B3LYP-D4/C-PCM with 12 explicit outer waters gives the monoanion [WOF3(OH)(H2O)]⁻ in water solution (octahedral, S = 1/2) a mean W–F bond distance of 2.001 angstrom, a mean W–oxo bond distance of 1.721 angstrom, a mean tungsten–oxygen distance for coordinated OH⁻ of 1.973 angstrom, an average W–OH₂ bond length of 2.245 angstrom, a number of solute–outer water hydrogen bonds with the solute as donor of 3 and a total number of HBs accepted from the outer solvating waters of 6.